DFT results

Q: What does rev-vdW-DF2 give for the reaction Ru(Me-amd)2* + O* → Ru(CH3NC(CH3)NCH2)(Me-amd)* + OH* on Ru(10-11) (Me-amd: N,N'-dimethylacetamidinate) (remark: this method puts whole depositions too far uphill)?
A: The reaction energy at infinite separation of the adsorbed species is 0.24 eV.

Q: What does HSE06 ΔSCF on r2SCAN+rVV10 geometries give for a C atom (bonded to H and 2 C; the lower in binding energy of 2 such; one of 2 alike) of gaseous pyridine (isolated molecule)?
A: The C 1s BE (vs. E_vac, one-point calibration to experiment) is 290.74 eV and the C 1s CLS relative to C coordinated to 4 H in an isolated CH4 molecule is -0.10 eV.

Q: What does PBE0-D3(BJ)/SMD//B3LYP-D4 give for aqueous Si-H hydrolysis of the SiGe model cluster SiH2(GeH3)-H by H2O (direct mechanism in pure water, no adduct, 3 extra explicit H2O) (remark: this method missed its lab check)?
A: The ΔG‡ at 25 °C (maximum rise in G from the reactants or any prior minimum) is 120.0 kJ mol⁻¹ and the base-10 logarithm of the per-bond Eyring rate (s⁻¹) in neat water at 25 °C is -8.2.

Q: What does a collision-limit estimate on CCSD(T)//PBE0-D3(BJ) give for the gas-phase reaction Mn2(CO)10 → 2 Mn(CO)5 (remark: not checked against measurements; a large T1 diagnostic; the dimer is a loose pair)?
A: The log₁₀ of the upper-bound high-pressure-limit rate coefficient in s⁻¹ at 200 °C is -1.2, the log₁₀ of the upper-bound high-pressure-limit rate coefficient in s⁻¹ at 300 °C is 2.7 and the log₁₀ of the upper-bound high-pressure-limit rate coefficient in s⁻¹ at 400 °C is 5.4.

Task: estimate the HISS result for nitrogen incorporated in place of oxygen in an amorphous oxide of In, Ga and Zn in the atomic ratio 4:2:3 (O site originally coordinated by two Ga at 1.89 and 1.92 Å and two In at 2.29 and 2.30 Å) (remark: a learned potential made the glass; not checked against measurements, and a related check on crystals missed; one site in one model).
Answer: reaction energy ΔE for V_O (charge 0) + ½N2 → filled site (charge -1) with E_F at the conduction band minimum (negative if favourable) -1.24 eV and reaction energy ΔE for V_O (charge +2) + ½N2 → filled site (charge -1) with E_F at the conduction band minimum (negative if favourable) -0.65 eV

Task: estimate the CCSD(T)//ωB97X-D3(BJ) result for the gas-phase dissociative electron attachment e⁻ + SiH3(NCO) → SiH2(NCO) + H⁻ (remark: not checked against measurements).
Answer: thermodynamic threshold energy at 0 K 3.20 eV

Q: What does r2SCAN+rVV10 give for the band of the scissor of NH2 bonded to Hf and Si (3 modes per cell) at the reacting site before the step N-HfCl3* + NH3 → N-HfCl2(NH2)* + HCl (earlier: HfCl4 binds at N-H and loses Cl as HCl) on β-Si3N4(0001) with 6.0 NH2 and 6.0 NH per nm² (1.5 nm² cell) (remark: such values missed their lab check in r2SCAN+rVV10)?
A: The intensity-weighted ⟨ν̃_harm⟩ is 1564 cm-1 and the vibrational wavenumber in the harmonic approximation with hydrogen exchanged for deuterium is 1157 cm-1.

Task: estimate the LDA + Kubo-Greenwood on PBEsol geometries result for Al5Mo in amorphous form (simulated melt quench, clamped nuclei) (remark: the same calculation in r2SCAN missed its lab check on glasses; a learned potential made the glass).
Answer: residual resistivity ρ_0 207 micro-ohm cm